Computed values

At the r2SCAN+rVV10 level, Cs(OF$_{2}$)(PF$_{6}$) (space group P2$_{1}$/m) shows a density of 3.21 g/cm³, an energy above competing phases of 37 meV/atom and a cohesive energy of 3.53 eV/atom.

According to hybrid DFT (HSE06), the strontium cadmium oxide Sr$_{2}$CdO$_{3}$ (space group P$\bar{3}$m1) has a calculated band gap of 3.62 eV.

At the DFT (PBEsol) level, TiV2C3 (space group P-3m1) shows a density of 5.66 g/cm³, an energy above competing phases of 38 meV/atom and a states at Fermi level of 0.45 per eV per atom.

According to DD-RSH-CAM with spin-orbit coupling, CdO2 (space group P42/mnm) has a calculated excess of the least direct gap over the band gap by DD-RSH-CAM of 0.08 eV.

At the DFT (r2SCAN) level, the (001) surface of GeSiTe3 (space group C2) shows a surface energy of 0.04 J/m2.

According to DFT (r2SCAN), the Ir-Ga compound Ir$_{2}$Ga$_{3}$ (space group Pbcn) has a shear modulus of 49 GPa and a Young's modulus of 135 GPa.

According to vdW-DF-cx, the Zn-Ga-Al compound Zn$_{2}$GaAl$_{2}$ (space group I4/mmm) has a magnetic moment of 0.00 μB/atom.

According to DFT (r2SCAN), Li2CdCl4 (space group P4122) has a bulk modulus of 30 GPa.

At the r2SCAN+rVV10 level, Be$_{2}$GeS$_{4}$ (space group I$\bar{4}$) shows a shear modulus of 50 GPa and a Young's modulus of 120 GPa.

At the r2SCAN+rVV10 level, the (11$\bar{2}$0) face of NF$_{3}$ (nitrogen trifluoride) (space group R3m) shows a surface energy of 0.07 J/m2.

At the DFT (r2SCAN) level, the titanium tin fluoride TiSnF$_{6}$ (space group P1) shows a static dielectric constant of 22.2.

According to DFT (r2SCAN), the Y-Hf-Pd compound YHfPd$_{6}$ (space group Fm$\bar{3}$m) has a magnetic moment of 0.00 μB/atom.

At the DFT (r2SCAN) level, NdTeF (space group P4/nmm) shows an electron-phonon coupling λ with 0.1 electrons per atom in r2SCAN of 0.58, a logarithmic mean energy of the phonons that couple with 0.1 electrons per atom in r2SCAN of 12.5 meV, a superconducting temperature by anisotropic theory with 0.1 electrons per atom in r2SCAN of 3.4 K and a superconducting temperature with 0.1 electrons per atom in r2SCAN of 2.7 K.

At the HSE06, with r2SCAN's spin-orbit correction level, MoAs$_{2}$Te$_{2}$ (space group P3m1) (wavelength: 630, thickness: 500, diameter: 5, bias: 0, gap: HSE06, bands: semilocal) shows a calculated band gap in the photodiode of 0.94 eV.

According to r2SCAN+rVV10, HfSeS$_{2}$ (space group P2$_{1}$/m) has a volume of 21.2 Å³/atom.

According to Boltzmann equation in PET-MAD, on a structure that the potential relaxed and DFT didn't, ScAl(BO$_{3}$)$_{2}$ (space group R$\bar{3}$) (temperature: 300) has a mean lattice thermal conductivity at 300 K by the Boltzmann equation in a learned potential of 19.43 W/(m K), a lattice thermal conductivity in its best direction at 300 K by the Boltzmann equation in a learned potential of 19.72 W/(m K), a lattice thermal conductivity in its worst direction at 300 K by the Boltzmann equation in a learned potential of 18.84 W/(m K), a ratio of the best direction's lattice thermal conductivity to the worst's at 300 K by the Boltzmann equation in a learned potential of 1.05, a mean lattice thermal conductivity with one isotope of each element at 300 K by the Boltzmann equation in a learned potential of 19.60 W/(m K) and a mean width of the phonons, as a share of their frequency, at 300 K by the Boltzmann equation in a learned potential of 0.90 %.